Simulation summary

* ZrTiSeS$_5$ (space group Pm), atomically thin sheet, layer number N = 1: PBE+D3(BJ) E$_{form}$ -1.16 eV per atom
* In$_2$GaNSb$_2$ (space group I$\bar{4}$m2): PBEsol lattice constant a 4.076 Å, unit cell dimension c 18.23 Å, mass density 6.106 g/cm3, average nearest-neighbour interatomic distance 2.432 Å, minimum distance between any two atoms 2.269 Å